Within DD-PBE0 on HSE06 geometries, a complex of F substituting for O and C substituting for O in bixbyite indium sesquioxide (charge 0, spin 1/2, about C1 symmetry, nucleus: In with 4 O at 2.11 to 2.23 Å and 1 C at 2.17 Å, 2.17 Å from the atom with the most spin) (remark: this charge is never the stable one; the sign means little, as η is near 1) is found to have an e²Qq/h of ¹¹⁵In of -357 MHz.